An O atom (bonded to 1 In and 2 Ga; 3.57 Å from the defect) at interstitial H (charge -1; as a hydroxyl; nearest metals Zn at 2.4 Å, Ga at 2.5 Å, Ga at 2.5 Å, In at 2.7 Å and Zn at 3.2 Å) in amorphous InGaZnO4 was studied in r2SCAN (remark: such values missed their lab check; a learned potential made the glass; metals trap two of the electrons, and in HSE06 such forms are almost never as stable as charge +1; includes a lasting rearrangement of the glass), where its electric quadrupole coupling constant C_Q of the O-17 nucleus equals 4.10 MHz and its asymmetry parameter η of the electric field gradient tensor equals 0.30.
An O atom (bonded to 3 In and 1 Zn at 2.04 to 2.16 Å) in amorphous InGaZnO_x (In/Ga/Zn molar ratio 2/1/1) (defect-free, melt-quenched sample 2) was studied in LAK on r²SCAN geometries (remark: such values missed their lab check; a learned potential made the glass), where its electric quadrupole coupling constant C_Q of the O-17 nucleus equals -3.15 MHz.